{"compound": "P63/mmc RhTe(10-11) on Fmmm Cs2P3(001)", "method": "r2SCAN+rVV10", "remark": "this method failed a lab check: work of separation", "work of separation W_sep [J/m2]": 0.39}
{"compound": "ε-GaSe(0001) on monoclinic aluminum niobate (20-1)", "method": "r2SCAN+rVV10 with HSE06 band edges", "barrier height for holes going from GaSe to AlNbO4 [eV]": 1.51, "barrier height for electrons going from AlNbO4 to GaSe [eV]": -1.82}
{"compound": "hexagonal Ta2AlC(0001) covered by hexagonal dihafnium sulfide (0001)", "method": "r2SCAN+rVV10", "work of separation W_sep [J/m2]": 4.47, "shortest distance across the interface [Å]": 2.72, "work function of Hf2S minus that of Ta2AlC [eV]": -0.79}
{"compound": "orthorhombic Bi2TeO5(100) covered by orthorhombic cobalt monoboride (210)", "method": "r2SCAN+rVV10", "shortest distance across the interface [Å]": 1.45, "interfacial dipole shift [eV]": 1.62}
{"compound": "cubic SiC2N4(110) covered by α-Al(110)", "method": "r2SCAN+rVV10", "remark": "this method failed a lab check: work of separation", "work of separation W_sep [J/m2]": 0.17}
{"compound": "monoclinic arsenic telluride (100) on orthorhombic germanium difluoride (100)", "method": "r2SCAN+rVV10 with HSE06 band edges", "barrier height for holes going from As2Te3 to GeF2 [eV]": 2.03, "barrier height for electrons going from GeF2 to As2Te3 [eV]": -2.44}
{"compound": "P4/mmm FePt(001) on Pm-3m KMgF3(100)", "method": "r2SCAN+rVV10", "remark": "this method failed a lab check: work of separation", "work of separation W_sep [J/m2]": 1.05}
{"compound": "monoclinic SrBi2O4(100) on rhombohedral KDyS2(10-14)", "method": "r2SCAN+rVV10 with HSE06 band edges", "remark": "4f levels left out", "barrier height for holes going from SrBi2O4 to KDyS2 [eV]": -0.66, "barrier height for electrons going from KDyS2 to SrBi2O4 [eV]": -0.29}
{"compound": "P63/mmc Co(0001) on P42/mnm RuO2(100)", "method": "r2SCAN+rVV10", "work of separation W_sep [J/m2]": 3.14, "shortest distance across the interface [Å]": 1.91}
{"compound": "strontium hafnate/BaHf0.75Ti0.25O3 heterojunction, (001) orientation, at the in-plane lattice constant of BaHf0.75Ti0.25O3", "method": "a dielectric-dependent hybrid + spin-orbit coupling", "barrier height for holes going from SrHfO3 to BaHf0.75Ti0.25O3 [eV]": -0.302, "calculated bandgap of SrHfO3 [eV]": 6.382, "calculated bandgap of BaHf0.75Ti0.25O3 [eV]": 4.409}
{"compound": "Ta2Si on Si(001), with segregated P", "method": "r2SCAN", "specific interfacial energy [J/m2]": 1.33}
{"compound": "cubic Li2AgSb(110) covered by cubic hafnium nitride (100)", "method": "r2SCAN+rVV10", "remark": "this method failed a lab check: work of separation", "work of separation W_sep [J/m2]": 1.36}